Computed values

Calculations on triclinic copper indium selenide (CuIn3Se5) (No. 1) with r2SCAN+rVV10 yield a valence-band hole effective mass at an angle of 18° to the reciprocal axis c* of 0.46 mₑ, an effective mass of holes at 5° to the a-axis of 0.89 mₑ and an effective mass of holes at 18° to the ac-plane normal of 3.1 mₑ.